C13H16O3 (space group P21)
functional: r2SCAN+rVV10
electron occupation of the 2p subshell per carbon atom: 2.8
C 2p-band center vs. VBM (occupied states): -4.25 eV
electron occupation of the 1s subshell per hydrogen atom: 0.7
H 1s-band center vs. VBM (occupied states): -4.83 eV
electron occupation of the 2p subshell per oxygen atom: 4.6
O 2p-band center vs. VBM (occupied states): -3.46 eV

AgNiZr4 (space group No. 124)
functional: DFT-r2SCAN
reflectivity (450 nm): 53 %
reflectivity (550 nm): 58 %
reflectivity (633 nm): 65 %
reflectivity (650 nm): 66 %

Sn3InMg2 (space group No. 65)
functional: DFT-r2SCAN
resistivity × MFP, worst axis: 11.0 ×10⁻¹⁶ Ω m²

Ni8V2Ge (space group No. 12)
functional: DFT-r2SCAN
ΔEf: -0.2 eV/atom

Sr3SbCl3 (space group No. 221)
functional: r2SCAN+rVV10 shifted to the HSE06 gap
optical absorption coefficient for vertical transitions at a wavelength of 589 nm: 0.00 per μm
ideal solar conversion efficiency of a 0.5 micron thick PV cell without phonon-assisted absorption: 14.2 %

GaCoMo (space group No. 107)
functional: DFT-r2SCAN
unscreened plasma frequency: 4.42 eV
√⟨v_F²⟩: 4.75 ×10⁵ m/s
resistivity–mean free path product (ρλ): 12.9 ×10⁻¹⁶ Ω m²
minimum plasma frequency: 3.31 eV
Drude plasma energy (maximum over directions): 4.88 eV
ρλ along the most favorable axis: 10.3 ×10⁻¹⁶ Ω m²

Ga12Bi2Sr6O27 (space group No. 146)
functional: DFT-r2SCAN
electron occupation of the 4p subshell per gallium atom: 0.8
Ga 4p-band center vs. VBM (occupied states): -3.27 eV
electron occupation of the 2p subshell per oxygen atom: 5.0
O 2p-band center vs. VBM (occupied states): -2.10 eV

CsAsP2Se7 (space group C2)
functional: r2SCAN+rVV10
Vzz(Cs): 5.97 ×10²¹ V/m²
asymmetry parameter η of the Cs EFG tensor: 0.80
Cs quadrupolar coupling constant CQ (absolute value): 0.496 MHz
max. NQR freq. (Cs): 0.099 MHz
Vzz(As): -1.40 ×10²¹ V/m²
asymmetry parameter η of the As EFG tensor: 0.55

ZnLi4TeO6 (space group No. 5)
functional: DFT-r2SCAN
Bader partial charge averaged over Li sites: 0.90 e
Bader partial charge averaged over Zn sites: 1.34 e
Bader partial charge averaged over Te sites: 3.38 e
Bader partial charge averaged over O sites: -1.39 e

Ti2GeSi (space group No. 38)
functional: DFT-r2SCAN
Bader partial charge averaged over Ti sites: 1.25 e
Bader partial charge averaged over Ge sites: -1.35 e
Bader partial charge averaged over Si sites: -1.16 e

Y2MgPt3Ga4 (space group P-4m2)
functional: DFT-r2SCAN
electron occupation of the 4d subshell per yttrium atom: 2.0
centroid of the occupied Y 4d PDOS (EF = 0): -2.50 eV
electron occupation of the 5d subshell per platinum atom: 9.0
centroid of the occupied Pt 5d PDOS (EF = 0): -3.71 eV
electron occupation of the 4s subshell per gallium atom: 1.2
centroid of the occupied Ga 4s PDOS (EF = 0): -6.97 eV

AgNTe2 (space group No. 65)
functional: r2SCAN+rVV10
silver 4d density of states at the Fermi energy per eV per silver atom: 0.11
nitrogen 2p density of states at the Fermi energy per eV per nitrogen atom: 0.004
tellurium 5s density of states at the Fermi energy per eV per tellurium atom: 0.019
tellurium 5p density of states at the Fermi energy per eV per tellurium atom: 0.54

Ni12Ti3Zr (space group No. 123)
functional: DFT-r2SCAN
volume-normalized absorption cross section of a small nanosphere in water (400–700 nm): 7.2 μm²/μm³
volume-normalized absorption cross section of a small nanosphere in water (700–1350 nm): 1.6 μm²/μm³

CuPt2Rh (space group No. 139)
functional: DFT-r2SCAN
Bader partial charge averaged over Rh sites: 0.17 e
Bader partial charge averaged over Pt sites: -0.28 e
Bader partial charge averaged over Cu sites: 0.40 e

SnCa3Se4 (space group No. 65)
functional: r2SCAN+rVV10
compression modulus: 54 GPa

clerite (MnSb2S4)
functional: DFT-r2SCAN
B/G: 1.56
longitudinal acoustic velocity: 3.55 km/s
transverse speed of sound: 2.09 km/s
average speed of sound: 2.31 km/s
Debye temperature (ΘD): 242 K
κL,min: 0.53 W/m-K